{"compound": "TS of the ligand exchange BBr₃(g) + AlI₃(g) → BBr₂I(g) + AlBrI₂(g)", "system": "S = 0 pathway, step 2 of 2", "method": "ωB97X-D3(BJ)", "magnitude of the imaginary frequency [cm-1]": 128, "total Hirshfeld charge on the first reactant's atoms [e]": -0.08}